Q: What does r2SCAN give for manganese substituting for aluminum at the Σ9 (221)[1-10] symmetric tilt grain boundary in CsCl-type NiAl (substituting for Al 2.2 Å from the boundary plane, one solute atom per 0.74 nm²) (remark: not checked against measurements)?
A: The ΔE_seg from a substitutional site in bulk NiAl (negative = attractive) is -0.16 eV.

Q: What does r2SCAN give for P substituting for Ni at the coincidence interface of NiAl(110) with N-terminated wurtzite AlN(000-1) (substituting on the most compressed Ni site, one solute atom per 0.93 nm², matched at 8:11 surface cells, rotated by 12.4°, AlN strained by 3.7% and -2.7%) (remark: not checked against measurements; an idealized interface, with no sites tried inside the AlN)?
A: The ΔE_seg from a substitutional site in bulk NiAl (negative = attractive) is -2.02 eV.